Simulation summary

La3Cu2Zn (Cmmm) | r2SCAN meta-GGA | magnitude of e²qQ/h at the Zn site: 3.04 MHz | Zn NQR frequency ν_NQR (highest line): 0.885 MHz
RbAgTcCl₆ (P-31c, No. 163) | r2SCAN+rVV10 | shortest Tc–Cl bond length: 2.36 angstrom | shortest Ag–Cl bond length: 2.73 angstrom | shortest Rb–Cl bond length: 3.22 angstrom
Pd13Au3 (Amm2) | r2SCAN meta-GGA | intraband plasma frequency: 4.79 eV | rms band velocity at the Fermi level: 3.23 ×10⁵ m/s | ρλ: 9.31 ×10⁻¹⁶ Ω m² | lowest free-carrier plasma energy: 4.56 eV | maximum Drude plasma frequency: 4.99 eV | ρλ product along the best axis: 8.61 ×10⁻¹⁶ Ω m²
RbTlPuSe₃ (P2₁/m, No. 11) | r2SCAN+rVV10 | ⟨V_Bader⟩(Rb): 28.9 Å³ | ⟨V_Bader⟩(Tl): 32.5 Å³ | ⟨V_Bader⟩(Pu): 20.6 Å³ | ⟨V_Bader⟩(Se): 36.0 Å³
SiP₂O₇ (silicon pyrophosphate) (P-1, No. 2) | r2SCAN meta-GGA | mean Bader effective charge Q_B of Si: 3.39 e | mean Bader effective charge Q_B of P: 3.92 e | mean Bader effective charge Q_B of O: -1.60 e
W₂CoP₃ (C2/m, No. 12) | r2SCAN meta-GGA | DOS(E_F) (with SOC): 0.42 per eV per atom | cohesive energy including spin-orbit coupling: 5.38 eV atom⁻¹
C12H23PSe (P-1) | r2SCAN with spin–orbit coupling | valence-band spin splitting Δ_v: 0.00 meV | valence-band spin-splitting coefficient α: 0.00 eV Å | spin splitting Δ_CB: 0.00 meV | conduction band spin splitting parameter α_c: 0.00 eV Å
filled skutterudite BaIr₄As₁₂ | r2SCAN meta-GGA | calculated SOC-corrected band gap: 0.00 eV
La2CoRu (P21/m) | r2SCAN meta-GGA | volume scaling exponent of the magnetic moment: 0.68 | bulk modulus of elasticity: 42.9 GPa
V₄Ir₅Al (P4/mmm, No. 123) | r2SCAN meta-GGA | volume scaling exponent of the magnetic moment: 4.50 | bulk modulus of elasticity: 268 GPa
Li3LuBr6 (C2/c) | r2SCAN+rVV10 | electron effective mass: 1.20 m_0
Sc₃Mn₄Ge₄ (Immm, No. 71) | r2SCAN meta-GGA | resistivity–mean free path product along the worst axis: 36.2 ×10⁻¹⁶ Ω m²